CH$_2$CHC* -> CHCHC* + H* on δ-Ni$_2$Si(100) with Ni termination, in the b < a < c setting by RPBE//rev-vdW-DF2 (remark: not checked against measurements) → surface reaction energy ΔE, each adsorbate in its own cell 0.16 eV
clean Ru(0001), reaction NMe2* + H* → HNMe2 (ligand's removal by adsorbed hydrogen; following HNMe2 → NMe2* + H*), A = 1.01 nm² per surface cell by RPBE//r2SCAN+rVV10 (remark: not checked against measurements) → ΔE$_{rxn}$ (separated products) 0.36 eV, E$_{rxn}$, adsorbed final state, no desorption -0.05 eV, desorption energy of the gaseous product 0.41 eV
aminated m-HfO$_2$(001) with 3.8 bridging NH$_2$ and 3.8 bridging OH per nm², etch step *Hf + *OH + HF(g) → *Hf-F + H2O(g) (HF turning OH into H2O), surface area of 1.06 nm² per cell by r2SCAN+rVV10 (remark: not checked against measurements; other bonds change too; the surface is metastable, as it has a lower form) → energy of reaction between the separated reactants and the separated products -0.32 eV, energy of the adsorbed products relative to the separated reactants, before desorption -0.75 eV, product desorption energy 0.44 eV
Mo(110) with 5.4 Cl/nm² on the terrace, etch step *MoOCl2 + *Cl → MoOCl3(g) (the Mo is an adatom, and takes Cl from the terrace), surface area of 1.12 nm² per cell by rev-vdW-DF2//r2SCAN+rVV10 (remark: not checked against measurements; the open-shell product is less sure) → reaction energy including product desorption 4.68 eV, product desorption energy, starting from its lowest-energy adsorption mode found 4.73 eV
dissociation of SiH$_4$* into SiH$_3$* and H* on the Si-terminated C54 TiSi$_2$(111) surface precovered with 8.8 Br atoms/nm², in-plane cell area 1.36 nm² by optB88-vdW//rev-vdW-DF2 (remark: not checked against measurements; the surface itself rearranges; the layer rearranges into a lower form than its reference; an adsorbed state may be short-lived; the layer has a lower arrangement that the search missed; the search may have missed a lower arrangement of the layer; may include a further rebuilding of the surface; the layer is metastable) → surface reaction energy ΔE, each adsorbate in its own cell 0.37 eV
the reaction Rh(CO)* → Rh* + CO* on Al/Rh-terminated RhAl(110) by r2SCAN+rVV10//rev-vdW-DF2 (remark: this method puts whole depositions too far uphill) → surface reaction energy ΔE, each adsorbate in its own cell 0.16 eV
breakdown of CH$_2$CHCH already adsorbed on copper (111) into C$_2$H$_2$* and CH$_2$* by optB88-vdW//rev-vdW-DF2 (remark: not checked against measurements) → surface reaction energy ΔE, each adsorbate in its own cell 1.05 eV
amorphous SiO$_2$ surface with an OH density of 4.1 nm⁻², reaction [C4H10O3P]* + Ru(dmbd)(CO)3 → [C4H10O3P]Ru(dmbd)(CO)2* + CO (Ru(dmbd)(CO)3 = tricarbonyl(2,3-dimethylbutadiene)ruthenium) at a full inhibitor layer of butylphosphonic acid (bound by BuPO3H2 + OH* → PC4H10O3* + H2O; 3.4 per nm²), less one molecule per cell,, A = 1.45 nm² per cell by HSE06-D3(BJ)//r2SCAN+rVV10 (remark: not checked against measurements; one patch of a glass that a learned potential made; the reference layer relaxed to a lower form; the slab has a lower form) → E(adsorbed products) − E(separated reactants) 0.65 eV, E(separated products) − E(separated reactants) 0.87 eV